Computed values

Compound & Symmetry & System & Theory & Remark & Result \\
\hline
amorphous 3:1:1 indium-gallium-zinc oxide & - & O atom (neighbours In at 2.07 Å (which has 5 O), In at 2.10 Å (6 O), In at 2.10 Å (5 O)), melt-quench model no. 5, without defects & HSE06 ΔSCF on r2SCAN geometries & not checked against measurements; a learned potential made the glass & core-level O 1s binding-energy shift (relative to its element's mean in the defect-free film) -0.62 eV \\
amorphous ZrO2 on amorphous Al2O3 & - & O atom (bonded to 3 Zr at 2.02 to 2.15 Å; 2.8 Å from the defect's centre; 4.3 Å into the amorphous ZrO2 from the interface) at an O vacancy (charge +2; 5.6 Å into the amorphous ZrO2 from the interface) in a stack & PBEsol ΔSCF on HSE06 geometries & atoms' shifts narrowly missed their lab check; one small model of the interface; includes a wider rearrangement of the stack & core-level O 1s binding-energy shift (relative to the mean line inside the amorphous ZrO2 without the defect) 0.11 eV; initial-state part of the O 1s shift (relative to the mean line inside the amorphous ZrO2 without the defect) 0.08 eV; final-state (screening) part of the O 1s shift (relative to the mean line inside the amorphous ZrO2 without the defect) 0.03 eV \\
monoclinic HfO2(010) slab contacted on both sides by TiN(001), with a surplus of 7.5 O atoms nm⁻² & - & O atom (bonded to 2 Ti at 1.92 to 1.94 Å and 1 Hf at 2.10 Å; bonded to the added Ti; 2.0 Å into the monoclinic HfO2(010) from the electrode's outer plane) at Ti on Hf's site (2.9 Å into the monoclinic HfO2(010) from the electrode's outer plane) in a stack & PBEsol ΔSCF on r2SCAN geometries & atoms' shifts narrowly missed their lab check; one small model of the interface; the shift's zero is unsure by a few tenths of an eV & core-level O 1s binding-energy shift (relative to the mean line 3 to 5.5 Å from the metal in the monoclinic HfO2(010) without the defect) -0.58 eV; initial-state part of the O 1s shift (relative to the mean line 3 to 5.5 Å from the metal in the monoclinic HfO2(010) without the defect) 0.08 eV; final-state (screening) part of the O 1s shift (relative to the mean line 3 to 5.5 Å from the metal in the monoclinic HfO2(010) without the defect) -0.66 eV \\
SiO2 on Si0.75Ge0.25(001) pseudomorphic to Si & - & O atom (bonded to 1 H at 1.05 Å and 2 Si at 1.72 to 1.73 Å; bonded to the added H; 4.2 Å into the amorphous SiO2 from the interface) at interstitial H (charge +1; 4.8 Å into the amorphous SiO2 from the interface) in a stack & PBEsol ΔSCF on HSE06 geometries & atoms' shifts narrowly missed their lab check; one small model of the interface; the alloy is an ordered stand-in & core-level O 1s binding-energy shift (relative to the mean line inside the amorphous SiO2 without the defect) 2.70 eV; initial-state part of the O 1s shift (relative to the mean line inside the amorphous SiO2 without the defect) 2.84 eV; final-state (screening) part of the O 1s shift (relative to the mean line inside the amorphous SiO2 without the defect) -0.14 eV \\
model structure 2 for the SiO2-on-Si(111) system & - & O atom (bonded to 2 Si at 1.60 to 1.62 Å with an angle of 161°; 4.1 Å from the defect's centre; 1.9 Å into the amorphous SiO2 from the interface) at a Si dangling bond (backed by three Si, a centre of the Pb family) (charge 0; spin moment 1 μB; 1.1 Å into the Si from the interface) in a stack & PBEsol ΔSCF on HSE06 geometries & atoms' shifts narrowly missed their lab check; one small model of the interface; the mean of any spin-split line & core-level O 1s binding-energy shift (relative to the same atom without the defect) -0.02 eV \\
m-HfO2 & - & tantalum-aluminum pair (Ta_Hf–Al_Hf), charge 0, atom: O with 1 Al at 2.02 Å, 1 Ta at 2.05 Å and 1 Hf at 2.13 Å, 2.0 Å from the defect & HSE06 ΔSCF on r2SCAN geometries & such values missed their lab check & core-level O 1s binding-energy shift (relative to the same site in the perfect crystal) 0.04 eV; core-level O 1s binding-energy shift (relative to the mean over O's sites in the perfect crystal) -0.22 eV \\
clean W(110) & - & O atom (in C5H13O2Si; bonded to C and Si, and to W of the surface; one of 2 alike) of reacted Si(nPr)(OMe)3 (split into C5H13O2Si (on W) and CH3O (on W)), adsorbed at a surface density of 0.67 × 10¹⁴ per cm² & RPBE ΔSCF on r2SCAN+rVV10 geometries & not checked against measurements; other products may be lower & core-level O 1s binding-energy shift (relative to O bonded to C and Si in gaseous Si(nPr)(OMe)3, after adding the adsorbate-free surface's work function) -0.57 eV \\
bare C54-TiSi2(001) & - & O atom (bonded to C, and to Si and Ti of the surface) of intact adsorbed HCHO, coverage 0.64 per nm² & r2SCAN ΔSCF on r2SCAN+rVV10 geometries & not checked against measurements; the thin slab distorts; the surface is metastable, as it has a lower form & core-level O 1s binding-energy shift (relative to O bonded to C in gaseous HCHO, after adding the adsorbate-free surface's work function) -3.72 eV; initial-state part of the O 1s shift (relative to O bonded to C in gaseous HCHO, after adding the adsorbate-free surface's work function) 0.37 eV; final-state (screening) part of the O 1s shift (relative to O bonded to C in gaseous HCHO, after adding the adsorbate-free surface's work function) -4.09 eV \\
amorphous 4:1:1 indium-gallium-zinc oxide & - & O atom (neighbours In at 2.04 Å (which has 4 O), In at 2.07 Å (5 O), In at 2.15 Å (5 O); 2.82 Å from the defect) at interstitial H (charge -1; as H on metal; nearest metals Zn at 1.7 Å, In at 1.8 Å, Ga at 2.8 Å, In at 3.3 Å and In at 3.4 Å) & HSE06 ΔSCF on r2SCAN geometries & not checked against measurements; a learned potential made the glass; usually not the lowest form at this charge; without the cell's charged background, about 0.2 eV higher per unit of positive charge & core-level O 1s binding-energy shift (relative to its element's mean in the defect-free film) -0.09 eV \\
a-La2O3-coated a-HfO2 & - & O atom (bonded to 3 La at 2.26 to 2.56 Å; 2.4 Å from the defect's centre; 5.3 Å into the amorphous La2O3 from the interface) at an O vacancy (charge +1; spin moment 1 μB; 3.5 Å into the amorphous La2O3 from the interface) in a stack & HSE06 ΔSCF & atoms' shifts narrowly missed their lab check; one small model of the interface; the mean of any spin-split line & core-level O 1s binding-energy shift (relative to the same atom without the defect) 0.09 eV \\
m-HfO2(010) between Mo(110) electrodes & - & O atom (bonded to 2 Hf at 2.08 to 2.10 Å and 2 Mo at 2.15 to 2.23 Å; 2.9 Å from the defect's centre; 1.8 Å into the monoclinic HfO2(010) from the electrode's outer plane) at N on O's site (1.4 Å outside the electrode's outer plane) in a stack & PBEsol ΔSCF on r2SCAN geometries & atoms' shifts narrowly missed their lab check; one small model of the interface & core-level O 1s binding-energy shift (relative to the same atom without the defect) 0.11 eV; initial-state part of the O 1s shift (relative to the same atom without the defect) 0.11 eV; final-state (screening) part of the O 1s shift (relative to the same atom without the defect) 0.00 eV \\
amorphous 2:1:2 indium-gallium-zinc oxide & - & O atom (neighbours Ga at 1.93 Å (which has 4 O), Ga at 1.95 Å (3 O), Zn at 2.01 Å (4 O), In at 2.55 Å (6 O); 3.16 Å from the defect) at interstitial H (charge -1; as H on metal; nearest metals Ga at 1.6 Å, Ga at 1.9 Å, Zn at 3.1 Å, In at 3.1 Å and Ga at 3.4 Å) & HSE06 ΔSCF on r2SCAN geometries & not checked against measurements; a learned potential made the glass; usually not the lowest form at this charge; includes a lasting rearrangement of the glass; without the cell's charged background, about 0.2 eV higher per unit of positive charge & core-level O 1s binding-energy shift (relative to its element's mean in the defect-free film) 0.89 eV \\
amorphous ZrO2 layer between (001)-oriented TiN electrodes with an additional 5.2 oxygen atoms per square nanometre & - & O atom (bonded to 3 Zr at 2.14 to 2.18 Å; 2.4 Å from the defect's centre; 3.9 Å into the amorphous ZrO2 from the electrode's outer plane) at an O vacancy (1.9 Å into the amorphous ZrO2 from the electrode's outer plane) in a stack & r2SCAN ΔSCF & atoms' shifts narrowly missed their lab check; one small model of the interface; a lower structure may be missing & core-level O 1s binding-energy shift (relative to the same atom without the defect) 0.16 eV \\
a-Al2O3-coated a-InGaZn4O7 & - & O atom (bonded to 1 O at 1.46 Å, 1 Zn at 2.02 Å and 1 In at 2.17 Å; bonded to the added O; 0.6 Å into the amorphous InGaZn4O7 from the interface) at interstitial O (charge 0; 0.3 Å into the amorphous Al2O3 from the interface) in a stack & r2SCAN ΔSCF on HSE06 geometries & atoms' shifts narrowly missed their lab check; one small model of the interface; a final state kept from drawing electrons into an empty level & core-level O 1s binding-energy shift (relative to the same atom without the defect) 2.11 eV \\
m-ZrO2 & - & titanium-strontium pair (Ti_Zr–Sr_Zr), charge -2, atom: O with 1 Ti at 1.78 Å, 1 Zr at 2.15 Å and 1 Sr at 2.38 Å, 1.8 Å from the defect & r2SCAN ΔSCF & such values missed their lab check & core-level O 1s binding-energy shift (relative to the same site in the perfect crystal) -0.39 eV; core-level O 1s binding-energy shift (relative to the mean over O's sites in the perfect crystal) -0.62 eV; initial-state part of the O 1s shift (relative to the same site in the perfect crystal) -0.21 eV; final-state (screening) part of the O 1s shift (relative to the same site in the perfect crystal) -0.18 eV \\
Al2O3-on-silicon system with (001) substrate orientation & - & O atom (bonded to 1 Si at 1.67 Å and 1 Al at 1.85 Å with an angle of 134°; 3.7 Å from the defect's centre; 0.2 Å into the amorphous Al2O3 from the interface) at interstitial H (charge -1; 0.9 Å into the Si from the interface) in a stack & HSE06 ΔSCF & atoms' shifts narrowly missed their lab check; one small model of the interface & core-level O 1s binding-energy shift (relative to the mean line inside the amorphous Al2O3 without the defect) -0.85 eV \\
HfO2/SiO2 on Si0.75Ge0.25(001) strained to Si & - & O atom (bonded to 2 Si at 1.65 to 1.66 Å with an angle of 144°; 5.8 Å from the defect's centre; 0.1 Å into the Si0.75Ge0.25 from the Si0.75Ge0.25/SiO2 interface at the channel's upper face) at interstitial H (charge 0; spin moment 1 μB; 1.4 Å into the amorphous SiO2 from the Si0.75Ge0.25/SiO2 interface at the channel's upper face) in a stack & PBEsol ΔSCF on HSE06 geometries & atoms' shifts narrowly missed their lab check; one small model of the interface; the alloy is an ordered stand-in; the mean of any spin-split line & core-level O 1s binding-energy shift (relative to the same atom without the defect) -0.04 eV \\
a-HfO2/1L-MoS2 heterostructure & - & O atom (bonded to 2 Hf at 1.96 to 1.98 Å with an angle of 136°; 3.1 Å from the defect's centre; 2.1 Å into the amorphous HfO2 from the interface) at an O dangling bond (backed by three Hf) (charge -1; 2.0 Å into the amorphous HfO2 from the interface) in a stack & PBEsol ΔSCF on HSE06+D3(BJ) geometries & atoms' shifts narrowly missed their lab check; one small model of the interface & core-level O 1s binding-energy shift (relative to the same atom without the defect) -0.19 eV; initial-state part of the O 1s shift (relative to the same atom without the defect) -0.21 eV; final-state (screening) part of the O 1s shift (relative to the same atom without the defect) 0.02 eV \\
zinc blende InP & - & oxygen-magnesium pair (O_P–Mg_In), charge 0, atom: O with 1 Mg at 2.09 Å and 3 In at 2.33 Å, part of the defect & r2SCAN ΔSCF & such values missed their lab check; one k-point can split like atoms by about 0.3 eV & core-level O 1s binding-energy shift (relative to O on P's site at charge +1) -0.17 eV; initial-state part of the O 1s shift (relative to O on P's site at charge +1) -0.42 eV; final-state (screening) part of the O 1s shift (relative to O on P's site at charge +1) 0.25 eV \\
amorphous In-Ga-Zn oxide (In:Ga:Zn = 1:1:2) & - & O atom (neighbours Zn at 1.96 Å (which has 3 O), Ga at 2.03 Å (3 O), In at 2.13 Å (5 O), Zn at 2.19 Å (4 O); 2.96 Å from the defect) at an O vacancy (charge 0; the missing O was bonded to 2 In, 1 Ga and 1 Zn; nearest metals Ga at 1.6 Å, In at 1.9 Å, Zn at 2.3 Å, In at 2.7 Å and Ga at 3.0 Å) & LAK ΔSCF on r2SCAN geometries & not checked against measurements; a learned potential made the glass; includes a lasting rearrangement of the glass & core-level O 1s binding-energy shift (relative to its element's mean in the defect-free film) 0.08 eV \\
amorphous In-Ga-O with In:Ga = 2:1 & - & O atom (neighbours Ga at 1.91 Å (which has 6 O), Ga at 1.98 Å (5 O), In at 2.05 Å (5 O), In at 2.55 Å (6 O); 2.38 Å from the defect) at an O vacancy holding one H (charge -1; as H on metal; the missing O was bonded to 2 In and 1 Ga; nearest metals Ga at 1.9 Å, In at 2.1 Å, In at 2.3 Å, In at 3.2 Å and Ga at 3.3 Å) & LAK ΔSCF on r2SCAN geometries & not checked against measurements; a learned potential made the glass; metals trap two of the electrons, and in HSE06 such forms are almost never as stable as charge +1; without the cell's charged background, about 0.2 eV higher per unit of positive charge & core-level O 1s binding-energy shift (relative to its element's mean in the defect-free film) -0.14 eV \\
SiO2 on 4H-SiC(11-20) & - & O atom (bonded to 3 Si at 1.73 to 1.96 Å; 0.4 Å from the defect's centre; 1.1 Å into the 4H-SiC from the interface) at a C vacancy (charge 0; 0.8 Å into the 4H-SiC from the interface) in a stack & HSE06 ΔSCF & atoms' shifts narrowly missed their lab check; one small model of the interface; atoms move off their sites; includes this model's interface dipole & core-level O 1s binding-energy shift (relative to the mean line inside the amorphous SiO2 without the defect) 0.24 eV \\
α-quartz SiO2 & P3221 & sulfur-hafnium pair (S_O–Hf_Si), charge 0, atom: O with 1 Si at 1.60 Å and 1 Hf at 1.92 Å, 1.9 Å from the defect & HSE06 ΔSCF on r2SCAN geometries & such values missed their lab check & core-level O 1s binding-energy shift (relative to the perfect crystal) -0.97 eV \\
amorphous SiO2 on amorphous InGaZnO4 (model 2) & - & O atom (bonded to 1 H at 1.01 Å, 1 Ga at 1.89 Å and 1 In at 2.19 Å; bonded to the added H; 4.7 Å into the amorphous InGaZnO4 from the interface) at Al on Ga's site with added H (charge +1; 6.3 Å into the amorphous InGaZnO4 from the interface) in a stack & PBEsol ΔSCF on HSE06 geometries & atoms' shifts narrowly missed their lab check; one small model of the interface; includes a wider rearrangement of the stack & core-level O 1s binding-energy shift (relative to the mean line inside the amorphous InGaZnO4 without the defect) 1.20 eV; initial-state part of the O 1s shift (relative to the mean line inside the amorphous InGaZnO4 without the defect) 0.68 eV; final-state (screening) part of the O 1s shift (relative to the mean line inside the amorphous InGaZnO4 without the defect) 0.52 eV \\